Simulation summary

## Cl2 adsorbed on Si(110), with one H on each top Si atom, coverage 0.80 per nm², reacted: split into 2 × Cl (on Si), 1 Cl-Cl bond opened
rev-vdW-DF2//r2SCAN+rVV10 results
remark: not checked against measurements; other products may be lower
reactive adsorption energy from the gas (negative if exothermic): -3.00 eV

## SiF3 adsorbed on α-cristobalite SiO2(101) with 4.9 single silanols per nm², coverage 0.61 per nm², reacted: its Si on 1 O, H came loose from the slab, and in the surface 2 O-H bonds opened and 1 O-H bond formed
ωB97M-V//r2SCAN+rVV10 results
remark: the same calculation in r2SCAN+rVV10 missed its lab check; other products may be lower
reactive adsorption energy from the gas (negative if exothermic): -1.08 eV